Relaxed structures from a DFT study of cyclo[CCHCHCHCH] adsorbed on Al/Cu-terminated θ-CuAl2(101)

They can include metastable forms and reference structures, such as a clean host or a free molecule. Learned potentials proposed many of the starting structures, and made any amorphous part.

A slab (Al48C5Cu24H4), relaxed in rev-vdW-DF2 with the first 30 atoms held:
81
Lattice="12.0884 0 0 -3.0221 11.6434 0 0 0 22.5" pbc="T T F"
Al 3.979 2.763 6
Al 10.023 2.763 6
Al 0.957 6.644 6
Al 7.001 6.644 6
Al -2.065 10.525 6
Al 3.979 10.525 6
Cu 0 1.254 6.348
Cu 6.044 1.254 6.348
Cu 3.022 5.135 6.348
Cu 9.066 5.135 6.348
Cu 0 9.016 6.348
Cu 6.044 9.016 6.348
Al 0.957 3.626 6.696
Al 7.001 3.626 6.696
Al 3.979 7.507 6.696
Al 10.023 7.507 6.696
Al 0.957 11.388 6.696
Al 7.001 11.388 6.696
Al 2.065 1.235 7.896
Al 8.11 1.235 7.896
Al -0.957 5.116 7.896
Al 5.088 5.116 7.896
Al 2.065 8.997 7.896
Al 8.11 8.997 7.896
Cu 3.022 3.607 8.244
Cu 9.066 3.607 8.244
Cu 0 7.488 8.244
Cu 6.044 7.488 8.244
Cu 3.022 11.369 8.244
Cu 9.066 11.369 8.244
Al 5.051 2.071 8.598
Al 11.13 2.089 8.631
Al 2.061 5.968 8.591
Al 8.086 5.953 8.586
Al -0.968 9.849 8.58
Al 5.068 9.839 8.592
Al 7.004 3.555 9.74
Al 10.019 7.452 9.739
Al 1.001 3.59 9.768
Al 3.995 7.447 9.755
Al 0.955 11.333 9.793
Al 6.998 11.323 9.759
Cu 9.022 2.03 10.146
Cu -0.017 5.927 10.126
Cu 6.022 5.916 10.133
Cu 3.011 9.807 10.134
Cu 9.033 9.802 10.137
Cu 3.021 2.033 10.207
Al 0.94 0.496 10.485
Al 10.017 4.389 10.483
Al 1.018 8.222 10.472
Al 6.986 8.256 10.502
Al 6.875 0.541 10.593
Al 4.019 4.283 10.564
Al 8.077 5.898 11.634
Al -0.994 9.655 11.57
Al 5.024 9.761 11.638
Al 11.031 2.02 11.699
Al 2.017 5.839 11.66
Cu 2.955 0.289 12.04
Cu 9.059 0.419 12.029
Al 4.969 1.997 12.045
Cu 6.126 4.332 12.013
Cu -0.039 4.351 12.011
Cu 3.056 8.156 12.027
Cu 9.061 8.193 12.026
Al 7.734 2.541 12.342
Al 1.556 2.576 12.335
Al -1.349 6.447 12.334
Al 4.691 6.376 12.329
Al 7.674 10.268 12.345
Al 1.689 10.22 12.354
C 2.713 1.715 13.681
C 4.071 2.227 13.999
H 4.27 3.307 14.011
C 2.554 0.554 14.476
H -1.356 11.563 14.488
C 4.603 1.386 15.041
C 3.704 0.367 15.303
H 5.564 1.539 15.532
H 0.824 11.192 16.006

A slab (Al48C5Cu24H4), relaxed in rev-vdW-DF2 with the first 30 atoms held:
81
Lattice="12.0884 0 0 -3.0221 11.6434 0 0 0 22.5" pbc="T T F"
Al 3.979 2.763 6
Al 10.023 2.763 6
Al 0.957 6.644 6
Al 7.001 6.644 6
Al -2.065 10.525 6
Al 3.979 10.525 6
Cu 0 1.254 6.348
Cu 6.044 1.254 6.348
Cu 3.022 5.135 6.348
Cu 9.066 5.135 6.348
Cu 0 9.016 6.348
Cu 6.044 9.016 6.348
Al 0.957 3.626 6.696
Al 7.001 3.626 6.696
Al 3.979 7.507 6.696
Al 10.023 7.507 6.696
Al 0.957 11.388 6.696
Al 7.001 11.388 6.696
Al 2.065 1.235 7.896
Al 8.11 1.235 7.896
Al -0.957 5.116 7.896
Al 5.088 5.116 7.896
Al 2.065 8.997 7.896
Al 8.11 8.997 7.896
Cu 3.022 3.607 8.244
Cu 9.066 3.607 8.244
Cu 0 7.488 8.244
Cu 6.044 7.488 8.244
Cu 3.022 11.369 8.244
Cu 9.066 11.369 8.244
Al 5.064 2.08 8.588
Al 11.099 2.078 8.569
Al 2.017 5.96 8.588
Al 8.123 5.977 8.625
Al -0.976 9.845 8.595
Al 5.043 9.835 8.574
Al 0.966 3.547 9.705
Al 3.976 7.437 9.745
Al 0.971 11.34 9.736
Al 6.984 11.338 9.691
Al 7.003 3.567 9.752
Al 10.047 7.493 9.797
Cu 2.997 2.024 10.141
Cu 9.031 2.033 10.138
Cu 6.026 5.924 10.144
Cu 2.99 9.793 10.133
Cu -0.042 5.941 10.183
Cu 9.077 9.799 10.183
Al 6.967 0.507 10.496
Al 10.039 4.311 10.478
Al 3.989 4.358 10.492
Al 0.843 8.333 10.545
Al 6.984 8.272 10.504
Al 0.989 0.419 10.556
Al 11.076 1.921 11.634
Al 2.023 5.855 11.58
Al 5.015 9.778 11.64
Al 5.024 1.997 11.669
Al 8.021 5.842 11.672
Cu 0.028 4.216 11.942
Cu 3.058 0.426 12.042
Cu 9.003 0.454 12.023
Cu 6.031 4.302 12.032
Cu 3.013 8.177 12.007
Al -1.043 9.789 12.008
Cu 8.932 8.172 12.083
Al 7.683 10.429 12.211
Al 1.666 2.484 12.335
Al 7.688 2.544 12.343
Al -1.453 6.278 12.265
Al 4.654 6.387 12.337
Al 1.715 10.332 12.304
C -1.595 8.594 13.539
H 0.293 7.358 13.696
C -0.788 7.386 13.893
C 9.474 8.635 14.524
H 8.708 9.408 14.604
C -1.344 6.835 15.106
C 9.631 7.574 15.46
H -0.941 5.974 15.639
H 8.979 7.384 16.311

A slab (Al48C5Cu24H4), relaxed in rev-vdW-DF2 with the first 30 atoms held:
81
Lattice="12.0884 0 0 -3.0221 11.6434 0 0 0 22.5" pbc="T T F"
Al 3.979 2.763 6
Al 10.023 2.763 6
Al 0.957 6.644 6
Al 7.001 6.644 6
Al -2.065 10.525 6
Al 3.979 10.525 6
Cu 0 1.254 6.348
Cu 6.044 1.254 6.348
Cu 3.022 5.135 6.348
Cu 9.066 5.135 6.348
Cu 0 9.016 6.348
Cu 6.044 9.016 6.348
Al 0.957 3.626 6.696
Al 7.001 3.626 6.696
Al 3.979 7.507 6.696
Al 10.023 7.507 6.696
Al 0.957 11.388 6.696
Al 7.001 11.388 6.696
Al 2.065 1.235 7.896
Al 8.11 1.235 7.896
Al -0.957 5.116 7.896
Al 5.088 5.116 7.896
Al 2.065 8.997 7.896
Al 8.11 8.997 7.896
Cu 3.022 3.607 8.244
Cu 9.066 3.607 8.244
Cu 0 7.488 8.244
Cu 6.044 7.488 8.244
Cu 3.022 11.369 8.244
Cu 9.066 11.369 8.244
Al 5.086 2.087 8.641
Al 11.101 2.071 8.604
Al 2.042 5.953 8.584
Al 8.091 5.971 8.573
Al -0.979 9.843 8.581
Al 5.089 9.856 8.594
Al 0.964 3.563 9.743
Al 10.042 7.436 9.744
Al 3.966 7.459 9.734
Al 7.049 3.603 9.764
Al 0.954 11.32 9.755
Al 7.027 11.34 9.806
Cu 2.97 2.027 10.148
Cu -0.024 5.909 10.134
Cu 5.999 5.934 10.117
Cu 3.003 9.81 10.145
Cu 9.063 9.791 10.125
Cu 9.058 2.024 10.194
Al 7.033 8.217 10.447
Al 7.017 0.477 10.528
Al 10.064 4.281 10.544
Al 3.937 4.398 10.476
Al 0.947 8.255 10.495
Al 0.814 0.532 10.605
Al 8.055 5.856 11.584
Al 5.046 9.672 11.614
Al -1.016 9.761 11.622
Al 4.986 2.021 11.694
Al 2.005 5.894 11.654
Cu 3.014 0.417 12.024
Al 11.028 2.011 12.019
Cu 0.052 4.313 12.031
Cu 5.978 4.344 11.974
Cu 9.114 8.13 12.005
Cu 3.009 8.189 12.024
Cu 9.052 0.31 12.091
Al 1.678 2.533 12.347
Al 7.608 2.565 12.288
Al -1.363 6.35 12.327
Al 4.672 6.432 12.322
Al 7.679 10.101 12.296
Al 1.627 10.267 12.338
C 9.8 1.672 13.591
H 9.125 3.823 13.688
C 8.845 2.783 13.925
C 9.684 0.774 14.675
H 7.197 11.471 14.763
C 8.286 2.49 15.22
C 8.774 1.269 15.649
H 7.599 3.14 15.762
H 8.508 0.763 16.576

A slab (Al48C5Cu24H4), relaxed in rev-vdW-DF2 with the first 30 atoms held:
81
Lattice="12.0884 0 0 -3.0221 11.6434 0 0 0 22.5" pbc="T T F"
Al 3.979 2.763 6
Al 10.023 2.763 6
Al 0.957 6.644 6
Al 7.001 6.644 6
Al -2.065 10.525 6
Al 3.979 10.525 6
Cu 0 1.254 6.348
Cu 6.044 1.254 6.348
Cu 3.022 5.135 6.348
Cu 9.066 5.135 6.348
Cu 0 9.016 6.348
Cu 6.044 9.016 6.348
Al 0.957 3.626 6.696
Al 7.001 3.626 6.696
Al 3.979 7.507 6.696
Al 10.023 7.507 6.696
Al 0.957 11.388 6.696
Al 7.001 11.388 6.696
Al 2.065 1.235 7.896
Al 8.11 1.235 7.896
Al -0.957 5.116 7.896
Al 5.088 5.116 7.896
Al 2.065 8.997 7.896
Al 8.11 8.997 7.896
Cu 3.022 3.607 8.244
Cu 9.066 3.607 8.244
Cu 0 7.488 8.244
Cu 6.044 7.488 8.244
Cu 3.022 11.369 8.244
Cu 9.066 11.369 8.244
Al 5.054 2.085 8.58
Al 11.117 2.075 8.604
Al 2.061 5.965 8.588
Al 8.08 5.966 8.574
Al -0.996 9.838 8.551
Al 5.028 9.837 8.601
Al 0.961 3.594 9.728
Al 7.005 3.585 9.715
Al 10.026 7.423 9.745
Al 0.969 11.325 9.705
Al 6.98 11.322 9.749
Al 3.983 7.463 9.771
Cu 9.046 2.038 10.131
Cu -0.008 5.908 10.149
Cu 6.023 5.932 10.13
Cu 8.986 9.78 10.118
Cu 3.019 2.075 10.215
Cu 2.974 9.847 10.224
Al 0.842 0.527 10.443
Al 3.99 4.385 10.524
Al 10.053 4.365 10.498
Al 1.046 8.166 10.489
Al 6.958 8.257 10.512
Al 6.942 0.549 10.556
Al -1.057 9.585 11.456
Al 8.073 5.87 11.624
Al 11.082 2.034 11.725
Al 5.056 2.077 11.717
Al 2.023 5.844 11.696
Al 5.017 9.779 11.678
Cu 2.836 0.269 11.79
Cu 9.077 0.446 12.028
Cu 0.023 4.307 12.047
Cu 6.096 4.35 12.009
Cu 9.035 8.162 12.022
Cu 3.045 8.165 12.056
Al 7.828 2.659 12.277
Al -1.369 6.393 12.35
Al 4.706 6.409 12.345
Al 7.673 10.266 12.335
Al 1.787 2.651 12.354
Al 1.538 10.116 12.398
C 3.978 0.031 13.587
C 2.639 0.4 13.942
C 4.78 1.225 13.868
H 5.868 1.211 13.961
H -1.233 11.365 14.038
C 2.608 1.794 14.375
C 3.956 2.248 14.383
H 4.293 3.232 14.706
H 1.813 2.23 14.984
